Computed values

Crystal  System  Theory  Remark  Bader charge of that N [e]
N occupying the oxygen site in amorphous 2:3:1 In-Ga-Zn oxide  q = 0, N bound to Ga (1.92 Å), In (2.11 Å) and In (2.18 Å)  r2SCAN  a learned potential made the glass  -1.11